Q: What does r2SCAN give for Sc substituting for Ti in Ti3Al (P63/mmc) (1 in 18)?
A: The substitution energy is 0.48 eV.

Task: estimate the HSE06 result for a rhodium atom occupying a cobalt lattice site in hexagonal MnCoGe (P63/mmc) (1-in-12 replacement) (remark: doubtful: it includes the strain energy of another functional's geometry).
Answer: substitution energy -1.42 eV

Q: What does optPBE-vdW give for Ir substituting for Al in AlB2 (P6/mmm) (1 in 24) (remark: doubtful)?
A: The substitution energy is 0.96 eV.

Q: What does r2SCAN give for Pb substituting for Ga (next to 4 As) in GaAlAsSb (R3m) (1 in 8)?
A: The substitution energy is 1.35 eV.

Task: estimate the PET-OMAD-S (machine-learned potential) result for a cadmium atom occupying a tin lattice site in hexagonal ScAgSn (P63mc) (1-in-12 replacement).
Answer: substitution energy 1.09 eV

Q: What does PBEsol give for a niobium atom occupying a tungsten lattice site (site 1 of 3) in orthorhombic W3Rh5 (Amm2) (1-in-12 replacement)?
A: The substitution energy is -0.70 eV.

Q: What does HSE06 give for Cu substituting for Ag in SrAgAl6 (P4/mmm) (1 in 4)?
A: The substitution energy is -0.41 eV.

Task: estimate the N12 result for a bromine atom occupying a selenium lattice site in a sheet of CdPSe2S (1-in-12 replacement) (remark: doubtful: it includes the strain energy of another functional's geometry).
Answer: substitution energy 0.48 eV